First-principles data

stoiberite (Cu5V2O10) by Meep, on r2SCAN+U with the gap of HSE06 → wire-grid extinction ratio at 193 nm 36.9 dB, wire-grid transmittance at 193 nm 29 %
rhombohedral AlVO3 (space group R-3) by Meep, on r2SCAN+U with the gap of HSE06 → wire-grid extinction ratio at 193 nm 10.1 dB, wire-grid transmittance at 193 nm 55 %
tetragonal MnSi2O6 (space group P42/mnm) by Meep, on r2SCAN+U with the gap of HSE06 → wire-grid extinction ratio at 193 nm 33.1 dB, wire-grid transmittance at 193 nm 27 %
monoclinic Bi2OF4 (space group C2/c) by Meep, on r2SCAN+rVV10 with the gap of HSE06 → wire-grid extinction ratio at 193 nm 13.8 dB, wire-grid transmittance at 193 nm 11 %
α-VO(SO4) by Meep, on r2SCAN+U with the gap of HSE06 → wire-grid extinction ratio at 193 nm 8.0 dB, wire-grid transmittance at 193 nm 57 %
CaPtP (space group Pmc21) by Meep, on r2SCAN+rVV10 → wire-grid extinction ratio at 193 nm 24.1 dB, wire-grid transmittance at 193 nm 28 %
orthorhombic MgAgGa (space group Immm) by Meep, on r2SCAN → wire-grid extinction ratio at 193 nm 3.0 dB, wire-grid transmittance at 193 nm 20 %
FeGeO3 clinopyroxene by Meep, on r2SCAN+U with the gap of HSE06 → wire-grid extinction ratio at 193 nm 14.2 dB, wire-grid transmittance at 193 nm 46 %